DFT results

Compound, Theory, Remark, Result
Pt(001) on La-ended La2SiO5(010) (X1 oxyorthosilicate structure), r2SCAN+rVV10 with HSE06 band edges, -, electron barrier 3.43 eV
ZrNi contact on GaAs (110), r2SCAN with HSE06 band edges, this method failed its lab check, electron barrier 0.62 eV; hole barrier 0.61 eV
a-Ba0.5Y0.5O1.07N0.12/Si, r2SCAN with hybrid band edges, a learned potential made the glass; this method failed its lab check, electron barrier 1.004 eV; hole barrier 1.142 eV
Ag3Sn on c-BN(110), r2SCAN with HSE06 band edges, this method failed its lab check, electron barrier 1.83 eV; hole barrier 3.95 eV
Pd2Ge on InAlAs2(001), r2SCAN with HSE06 band edges, this method failed a lab check: a barrier's change between two contacts on one III–V crystal; this method failed a lab check: a barrier's change between two nitrides or other such compounds on Si or Ge, electron barrier 0.72 eV; hole barrier 0.64 eV
film of monoclinic NbSb2 (001) on tetragonal Sr3Ti2O7 (001), r2SCAN+rVV10 with HSE06 band edges, this method failed a lab check: a barrier's change between two metals on one substrate, electron barrier -0.11 eV; hole barrier 3.57 eV
film of CsCl-type SmRh (100) on cubic NaCl (100), r2SCAN+rVV10 with HSE06 band edges, this method failed a lab check: a barrier's change between two metals on one substrate; 4f levels left out, electron barrier 1.85 eV; hole barrier 4.84 eV
film of tetragonal WSi2 (001) on rock-salt LuN (100), r2SCAN+rVV10 with HSE06 band edges, this method failed a lab check: a barrier's change between two metals on one substrate, electron barrier -0.38 eV; hole barrier 1.45 eV